Simulation summary

r²SCAN+rVV10 run on cubic ZnRh2O4 (Fd-3m, no. 227) finished: heat of formation = -1.18 eV per atom
r²SCAN+rVV10 run on cubic AgPF6 (Fm-3m, no. 225) finished: heat of formation = -2.42 eV per atom
r2SCAN run on hexagonal Na3Ca4(PO4)3(TeO3) (P6_3, no. 173) finished: heat of formation = -2.73 eV per atom
rev-vdW-DF2 run on P2Cl4 (P21/c) finished: heat of formation = -0.69 eV per atom
r2SCAN run on tetragonal BaSrMgWO6 (P4/nmm, no. 129) finished: heat of formation = -3.02 eV per atom
r2SCAN run on HfSbTe (Immm) finished: heat of formation = -0.73 eV per atom
r2SCAN run on FeB-type ZrSi finished: heat of formation = -0.98 eV per atom; vs expt.: formation enthalpy = -37 kcal/mol (FeB type, 298 K)
r2SCAN run on monoclinic BaIrO3 (C2/c, no. 15) finished: heat of formation = -1.79 eV per atom